First-principles data

Within r²SCAN, a Si dangling bond (Si_2O≡Si•) near the interface of the HfO2/SiO2 stack with Si(001) (model 2) (0.5 Å into the Si from interface 1, the upper (001) face of Si against SiO2, total charge 0, reaction: Si• + HF → Si-F + H) (remark: one path at one site in one model; the released atom ends up bonded, not free; the reactants have a lower arrangement; not checked against measurements) is found to have an energy of the initial state relative to the neutral dangling bond alone and HF in the gas of -0.30 eV. Within RPBE, a Ga dangling bond (backed by three N) near the interface of SiO2 on the polar faces of Al0.25Ga0.75N (0.6 Å into the Al0.25Ga0.75N from interface 1, the metal face, (0001), of Al0.25Ga0.75N against SiO2, total charge 0, reaction: among the atoms of Ga• + HF, a step that breaks F-H and forms Al-F and O-H) (remark: one path at one site in one model; an end point may not be fully relaxed; not checked against measurements) is found to have an energy of the initial state relative to the neutral dangling bond alone and HF in the gas of -0.13 eV. an As_2O≡Ga• centre near the interface of Al2O3 on Ga-terminated GaAs(001) (0.8 Å into the GaAs from interface 1, the upper cation-terminated (001) face of GaAs against Al2O3, total charge 0, reaction: among the atoms of Ga• + HF, a step that breaks As-Ga, Al-O and F-H and forms Al-F) was studied in r2SCAN+rVV10 (remark: one path at one site in one model; the start is hardly a minimum; not checked against measurements), where its energy of the initial state relative to the neutral dangling bond alone and HF in the gas equals -0.30 eV.